r2SCAN+rVV10 predicts that Y3MgC3 in Pmma has a single-crystal elastic constant C44 of 44.8 GPa, a single-crystal elastic constant C55 of 44.6 GPa and a single-crystal elastic constant C66 of 38.5 GPa.
r2SCAN predicts that tetragonal FeRh5Ga4 in P4/mmm, No. 123 has a bulk modulus B of 212 GPa.
r2SCAN + spin-orbit coupling predicts that monoclinic Na2MgZrS4 in P2/m, No. 10 has a SOC-induced valence-band spin splitting of 0.00 meV, a linear-in-k valence-band spin-splitting parameter of 0.00 eV Å, a SOC-induced conduction-band spin splitting of 0.00 meV and a conduction-band spin-splitting coefficient α of 0.00 eV Å.
r2SCAN+rVV10 predicts that monoclinic CuPdTe3 in P2_1/m, No. 11 has a volume of 25.2 A^3/atom.
r2SCAN+rVV10 gives CsTlWS4 in P21/m a single-crystal elastic constant C11 of 37.8 GPa, a single-crystal elastic constant C12 of 9.0 GPa, a single-crystal elastic constant C13 of 11.9 GPa, a single-crystal elastic constant C22 of 42.7 GPa, a single-crystal elastic constant C23 of 9.5 GPa and a single-crystal elastic constant C33 of 36.1 GPa.
r2SCAN gives tetragonal Sr2Au4In3Ga in P-4m2, No. 115 a real part of the dielectric function at 633 nm of -16 and an Im(ε) at 633 nm of 16.
HSE06 gives In6Se3S2 in R-3m a calculated SOC-corrected band gap of 0.00 eV.
r2SCAN+U gives monoclinic CsNiAsF6 in C2, No. 5 a number of electrons in occupied 5p states per Cs atom of 6.0, a VBM-referenced center of mass of the occupied Cs 5p partial DOS of -5.81 eV, a number of electrons in occupied 3d states per Ni atom of 8.1, a VBM-referenced center of mass of the occupied Ni 3d partial DOS of -2.41 eV, a number of electrons in occupied 4s states per As atom of 1.7 and a VBM-referenced center of mass of the occupied As 4s partial DOS of -7.18 eV.
r2SCAN gives orthorhombic Ca3Zn2Ga3 in Cmcm, No. 63 a main component Vzz of the EFG tensor at Zn of 3.98 ×10²¹ V/m², a ηQ(Zn) of 0.13, an unsigned quadrupole coupling constant (QCC) of Zn of 11.7 MHz and a maximum zinc nuclear quadrupole resonance (NQR) frequency of 3.51 MHz.
r2SCAN+U shifted to the HSE06 gap predicts that tetragonal NiV2O6 in P4_2/mnm, No. 136 has a n⊥c (λ = 589 nm) of 4.00 and a refractive index along the c axis at 589 nm of 3.88.
r2SCAN gives YScSn2 in Pmc21 a R(450 nm) of 47 %, a R(550 nm) of 45 %, a R(633 nm) of 47 % and a R(650 nm) of 47 %.
r2SCAN predicts that tetragonal Ba4Au3Bi in I4/mmm, No. 139 has a R(450 nm) of 31 %, a R(550 nm) of 49 %, a R(633 nm) of 51 % and a R(650 nm) of 51 %.
r2SCAN predicts that tetragonal Li2PbSiS4 in I-42m, No. 121 has a closest Si–S contact distance of 2.13 Å, a closest Li–S contact distance of 2.46 Å and a closest Pb–S contact distance of 3.08 Å.
HSE06 predicts that monoclinic C8H9F2N3O4 in P2_1, No. 4 has a calculated direct gap Eg^dir of 4.50 eV and a calculated SOC-corrected band gap of 4.50 eV.
r2SCAN gives orthorhombic Sc6Ru5In in Immm, No. 71 a Sc 3d partial density of states at the Fermi level per eV per Sc atom of 0.29, a Ru 4d partial density of states at the Fermi level per eV per Ru atom of 0.25, an In 5s partial density of states at the Fermi level per eV per In atom of 0.031 and an In 5p partial density of states at the Fermi level per eV per In atom of 0.37.
r2SCAN gives Pd2AuZn4 in I4/mmm an average Pd Bader charge of -0.56 e, an average Au Bader charge of -0.73 e and an average Zn Bader charge of 0.46 e.